Crystal; Case; Functional; Remark; Result
H2 adsorbed on the clean Cu2O(111) surface; associative (non-dissociative) adsorption at 0.81 nm⁻²; r2SCAN+rVV10; "distant slab atoms move, so it may depend on the cell's size; the surface is metastable, as it has a lower form"; "shortest H-Cu bond length between adsorbate and surface 1.63 Å; largest H-H bond length change upon adsorption 0.078 Å"
AlH3(NMe3) adsorbed on bare Cu(111); associative (non-dissociative) adsorption at 1.14 nm⁻²; vdW-DF2; at best metastable, as a reacted form is lower in r2SCAN+rVV10; shortest H-Cu bond length between adsorbate and surface 1.72 Å